Relaxed structures from a DFT study of the aqueous cleavage of the Si-Si bond of SiF3-Si(SiH3)(GeH3)2 (a cluster model of SiGe) by F⁻; 3 further explicit waters

They can include metastable forms and fragments. Learned potentials proposed many of the starting structures.

The reactants' complex (4 F, 2 Ge, 15 H, 3 O and 3 Si atoms, charge -1, singlet), relaxed in B3LYP-D4 in a continuum of water:
27
pbc="F F F"
F 0.879 2.662 0.246
Si 1.025 1.386 -0.728
F -0.127 1.455 -1.854
F 2.279 1.926 -1.635
Si 1.762 -0.69 0.005
Si 4.004 -0.892 -0.647
Ge 0.386 -2.277 -1.149
Ge 1.521 -0.874 2.379
F -2.929 2.123 -0.105
O -4.811 2.318 1.668
O -3.281 0.145 -1.804
O -0.907 0.793 0.659
H 4.826 0.174 -0.017
H 4.536 -2.213 -0.218
H 4.134 -0.785 -2.123
H -1.093 -2.047 -0.773
H 0.785 -3.713 -0.761
H 0.541 -2.107 -2.673
H 2.558 -1.884 2.914
H 0.111 -1.373 2.744
H 1.766 0.49 3.053
H -5.249 1.455 1.69
H -4.093 2.224 0.981
H -2.535 -0.445 -1.615
H -3.162 0.904 -1.173
H -1.693 1.363 0.378
H -1.232 -0.115 0.558

The products' complex (4 F, 2 Ge, 15 H, 3 O and 3 Si atoms, charge -1, singlet), relaxed in B3LYP-D4 in a continuum of water:
27
pbc="F F F"
F -1.765 -2.561 -0.342
Si -0.325 -3.244 0.045
F -0.067 -4.753 -0.55
F -1.033 -3.922 1.423
Si -0.758 1.179 0.122
Si -2.852 2.182 -0.188
Ge -0.513 0.522 2.407
Ge 0.969 2.719 -0.482
F 0.315 -2.616 -1.428
O 2.718 -0.772 -0.003
O 0.801 -2.482 0.967
O 1.686 -0.543 -2.555
H -3.954 1.243 0.154
H -3.037 2.619 -1.598
H -2.974 3.378 0.688
H 0.948 0.154 2.734
H -0.921 1.698 3.322
H -1.415 -0.681 2.748
H 1.094 2.827 -2.018
H 2.338 2.28 0.079
H 0.661 4.126 0.073
H 2.437 -0.553 -0.923
H 2.64 0.063 0.484
H -0.658 -0.009 -0.76
H 1.456 -1.887 0.531
H 1.053 -1.226 -2.252
H 1.155 0.258 -2.679

An intermediate (4 F, 2 Ge, 15 H, 3 O and 3 Si atoms, charge -1, singlet), relaxed in B3LYP-D4 in a continuum of water:
27
pbc="F F F"
F -0.929 -2.233 1.76
Si -0.478 -0.598 1.949
F -2.073 -0.167 1.924
F 0.065 -0.915 3.467
Si 0.931 -0.768 0.079
Si 2.649 -2.241 0.692
Ge 1.977 1.26 -0.637
Ge -0.144 -1.765 -1.815
F -0.08 1.072 2.191
O -1.959 1.848 -1.543
O -3.545 -0.201 -0.554
O -1.093 3.139 0.726
H 2.108 -3.58 1.051
H 3.408 -1.726 1.865
H 3.611 -2.42 -0.429
H 1.011 2.155 -1.439
H 3.176 0.938 -1.559
H 2.513 2.082 0.554
H -0.909 -0.719 -2.652
H -1.137 -2.87 -1.398
H 0.916 -2.407 -2.74
H -1.171 1.43 -1.923
H -1.625 2.33 -0.747
H -2.995 0.522 -0.936
H -3.18 -0.314 0.339
H -0.696 2.426 1.269
H -0.351 3.723 0.505

An intermediate (4 F, 2 Ge, 15 H, 3 O and 3 Si atoms, charge -1, singlet), relaxed in B3LYP-D4 in a continuum of water:
27
pbc="F F F"
F -0.313 0.736 -3.025
Si 0.823 0.104 -1.942
F 0.714 -1.494 -2.533
F 1.133 1.634 -1.214
Si -0.899 -0.426 -0.329
Si -2.885 -1.049 -1.402
Ge -1.573 1.315 1.172
Ge -0.417 -2.285 1.106
F 2.086 0.403 -3.025
O 2.412 0.288 1.713
O 1.855 2.885 1.076
O 2.239 -0.592 -0.739
H -2.667 -2.162 -2.371
H -3.935 -1.513 -0.448
H -3.481 0.081 -2.172
H -0.575 1.511 2.339
H -2.952 1.042 1.824
H -1.692 2.685 0.46
H -1.686 -2.928 1.72
H 0.483 -1.893 2.306
H 0.33 -3.418 0.358
H 2.282 -0.261 0.219
H 1.677 -0.088 2.224
H 1.063 3.198 1.539
H 1.523 2.538 0.221
H 2.25 -1.563 -0.703
H 2.206 1.253 1.628

An intermediate (4 F, 2 Ge, 15 H, 3 O and 3 Si atoms, charge -1, singlet), relaxed in B3LYP-D4 in a continuum of water:
27
pbc="F F F"
F 0.278 -0.757 3.814
Si -1.299 -0.584 3.289
F -2.843 -0.448 2.662
F -1.847 -1.472 4.538
Si 1.384 0.236 -1.191
Si 2.826 1.77 -2.239
Ge -0.006 1.895 -0.114
Ge -0.071 -0.089 -3.089
F -1.223 1.025 3.516
O -2.312 -1.743 -0.185
O -0.832 -1.344 1.834
O 1.438 -2.087 1.139
H 2.181 2.886 -3.003
H 3.744 1.111 -3.222
H 3.734 2.448 -1.26
H 0.598 2.404 1.228
H -1.412 1.355 0.274
H -0.306 3.199 -0.918
H 0.575 -0.928 -4.231
H -0.628 1.181 -3.803
H -1.357 -0.897 -2.724
H -1.889 -1.41 -0.998
H -3.156 -1.266 -0.131
H -1.466 -1.478 1.027
H 0.154 -1.663 1.61
H 1.607 -1.449 0.381
H 2.13 -1.895 1.794

An intermediate (4 F, 2 Ge, 15 H, 3 O and 3 Si atoms, charge -1, singlet), relaxed in B3LYP-D4 in a continuum of water:
27
pbc="F F F"
F 1.303 -1.203 -2.656
Si 0.867 -0.202 -1.421
F 0.456 1.013 -2.553
F 1.32 -1.479 -0.305
Si -1.299 -0.203 -0.516
Si -1.953 -2.312 0.256
Ge -1.294 1.284 1.362
Ge -2.94 0.627 -2.043
F 2.532 3.129 -1.315
O 1.624 -1.457 2.393
O 3.574 0.189 1.348
O 2.092 0.783 -0.825
H -1.136 -2.744 1.421
H -1.808 -3.341 -0.81
H -3.381 -2.308 0.682
H -0.721 2.664 0.97
H -0.436 0.736 2.524
H -2.722 1.507 1.91
H -4.367 0.496 -1.462
H -2.704 2.121 -2.361
H -2.912 -0.145 -3.381
H 0.914 -0.916 2.772
H 1.378 -1.55 1.448
H 2.947 -0.352 1.886
H 3.704 1.006 1.852
H 2.333 2.164 -1.136
H 2.628 0.493 -0.038

An intermediate (4 F, 2 Ge, 15 H, 3 O and 3 Si atoms, charge -1, singlet), relaxed in B3LYP-D4 in a continuum of water:
27
pbc="F F F"
F -0.032 -2.696 -3.094
Si -1.348 -2.178 -2.176
F -2.342 -3.139 -3.044
F -1.148 -0.655 -2.724
Si 1.112 0.727 1.06
Si 2.503 2.176 2.273
Ge -0.4 2.375 0.161
Ge 2.511 0.429 -0.878
F -2.683 -1.657 -1.261
O -0.852 -1.663 1.598
O -0.631 -2.722 -0.764
O -3.059 -0.422 1.14
H 3.709 1.479 2.819
H 1.809 2.757 3.464
H 3.036 3.351 1.515
H -1.374 2.923 1.246
H -1.333 1.794 -0.938
H 0.229 3.647 -0.482
H 1.815 -0.383 -2.004
H 3.018 1.727 -1.574
H 3.804 -0.374 -0.554
H -0.11 -0.904 1.552
H -1.742 -1.153 1.533
H -0.772 -2.142 0.705
H 0.244 -3.123 -0.885
H -2.9 0.536 1.109
H -3.064 -0.712 0.203

A reactant or product on its own (3 F, 2 Ge, 9 H and 3 Si atoms, singlet), relaxed in B3LYP-D4 in a continuum of water:
17
pbc="F F F"
F -1.769 -1.882 -1.899
Si -1.074 -0.434 -1.874
F -0.157 -0.409 -3.194
F -2.27 0.589 -2.202
Si 0.058 0.033 0.086
Si 0.587 2.317 -0.001
Ge 2.007 -1.364 0.106
Ge -1.454 -0.488 1.874
H 1.434 2.602 -1.187
H 1.33 2.685 1.231
H -0.657 3.124 -0.083
H 2.781 -1.103 1.412
H 2.906 -1.032 -1.099
H 1.586 -2.843 0.046
H -1.766 -1.995 1.861
H -0.783 -0.113 3.208
H -2.76 0.312 1.714
